First-principles data

Crystal & Space group & System & Functional & Magnetic moment [μB/atom] \\
\hline
L12 PuAl$_3$ & - & - & DFT-PBEsol & 0.00 \\
Co3NiAl6 & Amm2 & on the lattice of Ru3NiAl6 & hybrid DFT (HSE06) & 0.32 \\
TiCo$_5$Al$_4$ & P4/mmm & - & TM & 0.10 \\
Pt$_3$Co$_3$Al$_2$ & Pmmm & - & DFT (r2SCAN) & 0.65 \\